DFT results

HSE06 hybrid DFT run on substitutional B on the C site with added H near the SiO2/4H-SiC{0001} interface, 3.8 Å into the 4H-SiC from interface 1, the Si face, (0001), of 4H-SiC against SiO2 (remark: one site in one model) finished: total spin magnetic moment (q = -1) = 1 μB, maximum on-site spin moment from Hirshfeld partitioning, on Si, charge state -1 = 0.11 μB
HSE06 hybrid DFT run on V_O + 2H defect close to the orthorhombic HfO2(100)/amorphous SiO2 interface, 0.7 Å into the orthorhombic HfO2 from interface 1 (remark: one site in one model; the passivant doesn't stay bonded at the defect; its depth differs with its charge) finished: total spin magnetic moment (q = +3) = 1 μB, maximum on-site spin moment from Hirshfeld partitioning, on Hf, charge state +3 = 0.34 μB
r2SCAN meta-GGA run on one additional In atom in an amorphous SiOₓ network with x = 1.75, charge +1, mean over cells (remark: the glass is a bond-switching model) finished: N↑ − N↓ at the saddle point of migration = 0.0 μB, dNN(In) at the migration transition state = 2.52 Å, E_strain(TS) of the amorphous host, migration = 0.56 eV
HSE06 hybrid DFT run on nitrogen vacancy with an added hydrogen atom near the interface of Si3N4 deposited on the polar faces of GaN, 1.5 Å into the amorphous Si3N4 from interface 1, the Ga face, (0001), of GaN against Si3N4 (remark: one site in one model; the passivant doesn't stay bonded at the defect; the defect moves or rebonds away from this site) finished: total spin magnetic moment (q = +2) = 0.00 μB, closest-neighbor bond length of the H atom, to N, charge state +2 = 1.040 Å, IAO-based partial atomic charge on H at total charge +2 = 0.31 e
HSE06 hybrid DFT run on Ga_Al defect near the Al2O3-on-GaN(0001) interface, 4.8 Å into the amorphous Al2O3 from interface 1, the Ga face, (0001), of GaN against Al2O3, at a site bonded to 4 O (remark: one site in one model) finished: total spin magnetic moment (q = -1) = 1 μB, closest-neighbor bond length of the Ga atom, to O, charge state -1 = 1.858 Å, IAO-based partial atomic charge on Ga at total charge -1 = 0.83 e, maximum on-site spin moment from Hirshfeld partitioning, on Ga, charge state -1 = 0.50 μB
HSE06 hybrid DFT run on O vacancy near the interface of a HfO2 and SiO2 bilayer on Si(001), HfO2 outermost, 0.9 Å into the amorphous HfO2 from interface 3, the second interface of SiO2 with HfO2, at a site bonded to 2 Hf + 1 Si (remark: one site in one model) finished: total spin magnetic moment (q = +1) = 1 μB, shortest Si-Hf distance across the vacancy in charge state +1 = 3.49 Å, maximum on-site spin moment from Hirshfeld partitioning, on Si, charge state +1 = 0.53 μB
RPBE-D3(0) on r2SCAN+rVV10 geometries run on isolated Si atom on unsupported monolayer WS2 (1H phase) with one upper-surface S vacancy, where it lands from above finished: total spin magnetic moment = 2 μB
HSE06 hybrid DFT run on In on Al's site near the interface of Al2O3 on As-terminated In0.5Ga0.5As(001), 0.4 Å into the amorphous Al2O3 from interface 1, the upper As-terminated (001) face of In0.5Ga0.5As against Al2O3, at a site bonded to 4 O (remark: one site in one model) finished: total spin magnetic moment (q = 0) = 0.00 μB, closest-neighbor bond length of the In atom, to O, charge state 0 = 2.055 Å, IAO-based partial atomic charge on In at total charge 0 = 0.96 e